Calculated properties

formula  symmetry  case  functional  electronic DOS in a window of about ±0.2 eV centered on the Fermi energy [states/eV per atom]
LiTi3O4  Cmmm  at 10 GPa  PBE+U  0.348
AlIn2Bi2As  P-6m2  at 1 GPa  DFT (LDA)  0.492